First-principles data

Calculations on an inhibitor layer of FC6H4NH2 (bound by FC6H4NH2 + OH* → C6H5NF* + H2O) on a-HfO₂ slab with 6.7 surface OH per nm² (1.19 nm² supercell, coverage of 0.8 molecules/nm²) with r²SCAN+rVV10 (remark: one patch of a glass that a learned potential made) yield a mean length of the N-Hf bonds to the surface of 2.11 Å, a mean Bader charge of a molecule's largest adsorbed fragment of -0.66 e and a change in the cell's dipole moment from the uninhibited surface (positive if its positive end points outward) of -0.19 e Å.
Calculations on Mo(CO)6 adsorbed on a full inhibitor layer of N,N-dimethylaniline (bound by PhNMe2 → C8H10N* + ½ H2; 2.2 per nm²) on clean (100) surface of TiN (A = 1.78 nm² per cell) with transition-state theory on optB88-vdW//r²SCAN+rVV10 (remark: not checked against measurements; with estimated vibrations) yield a Arrhenius activation energy of molecular desorption (250 °C) of 0.49 eV, a log10 of the rate constant of molecular desorption in s⁻¹ (150 °C) of 10.6, a log10 of the rate constant of molecular desorption in s⁻¹ (250 °C) of 11.7 and a log10 of the rate constant of molecular desorption in s⁻¹ (350 °C) of 12.4.
Calculations on the reaction Ru(tmm)(CO)3 → Ru(CO)3* + tmm* (Ru(tmm)(CO)3 = tricarbonyl(trimethylenemethane)ruthenium) at a full inhibitor layer of butanoic acid (bound by nPrCOOH → C4H7O2* + ½ H2; 6.1 per nm²) on clean Cu(111) surface (A = 1.48 nm² per cell) with rev-vdW-DF2//r²SCAN+rVV10 (remark: not checked against measurements; a surface atom is drawn up, over an unknown barrier; from a constrained structure, not a true saddle; its electronic state is in doubt; the inhibitors move aside, over an unknown barrier) yield a transition-state energy (relative to the separated reactants) of 3.29 eV, an activation barrier (from the adsorbed state) of 3.62 eV and a shift of the transition-state energy by the inhibitor (inhibited less uninhibited surface, each at its best site) of 3.29 eV.
With ωB97M-V//r²SCAN+rVV10, we obtain for dicobalt hexacarbonyl tert-butylacetylene adsorbed on methyl-terminated amorphous SiO₂ with residual OH (2.8 Si-CH₃ and 1.4 OH per nm²), a model of SiOCH (A = 1.45 nm² per cell) (remark: not checked against measurements; its electronic state is in doubt; one patch of a glass that a learned potential made; the slab may have a lower form) a molecular adsorption energy (negative if bound) of -0.82 eV.
Calculations on the reaction Ru(EtCp)2 → C14H17Ru* + H* (by C-H scission, with the H going to the surface's O; Ru(EtCp)2 = bis(ethylcyclopentadienyl)ruthenium) at a full inhibitor layer of (dimethylamino)trimethylsilane (bound by SiMe3(NMe2) → SiC3H9* + C2H6N*; 1.1 per nm²) on Ru(0001), with a quarter layer of O in hcp hollows (2×2) (1.76 nm² cell) with r²SCAN+rVV10 (remark: not checked against measurements; the inhibitors move aside, over an unknown barrier) yield a reaction energy (from the separated reactants to the adsorbed products) of 0.67 eV.
With transition-state theory on r²SCAN+rVV10, we obtain for the reaction MoO2Cl2 → MoO2Cl* + Cl* at a full inhibitor layer of butanethiol (bound by BuSH + OH* → C4H9S* + H2O; 5.7 per nm²), less one molecule per cell, on wurtzite CoO(0001) with 5.7 bridging OH per nm² (a model of cobalt's native oxide) (1.40 nm² cell, gas at 10 Pa) (remark: not checked against measurements; a product has no bond to the surface, and might desorb; a surface atom is drawn up, over an unknown barrier; from a constrained structure, not a true saddle; the product can fall back, so it assumes a further step that takes 1 s; the top may be a constrained point on the way into the layer; with estimated vibrations) a log10 of the net rate per site in s⁻¹, ignoring competing reactions (250 °C) of -3.8, a log10 of the net rate per site in s⁻¹, ignoring competing reactions (400 °C) of -5.8 and a log10 of the net rate per site in s⁻¹, ignoring competing reactions (550 °C) of -7.1.
Calculations on H2O adsorbed on a full inhibitor layer of HCOOH (bound by HCOOH → CHO2* + ½ H2; 7.4 per nm²) on bare W(110) (1.48 nm² cell, gas at 10 Pa) with transition-state theory on optB88-vdW//r²SCAN+rVV10 (remark: r2SCAN+rVV10 missed its lab check on layers' densities and losses) yield a log10 of the equilibrium fractional coverage by the intact molecule, ignoring reactions (250 °C) of -6.3.
Calculations on MoF6 adsorbed on a full inhibitor layer of acetic acid (bound by AcOH + OH* → C2H3O2* + H2O; 5.4 per nm²) on a-Al₂O₃ slab with 7.2 surface OH per nm² (surface cell area 1.11 nm², p = 10 Pa) with transition-state theory on r²SCAN+rVV10 (remark: not checked against measurements; one patch of a glass that a learned potential made; the inhibitors move aside, over an unknown barrier; the reference layer relaxed to a lower form; the slab has a lower form; with estimated vibrations) yield a log10 of the equilibrium fractional coverage by the intact molecule, ignoring reactions (400 °C) of -9.2.